Q: What does r2SCAN meta-GGA give for cubic CaIrP [P2_13, No. 198]?
A: The D(E) averaged from about 0.4 eV below to about 0.4 eV above EF is 0.228 states/eV per atom.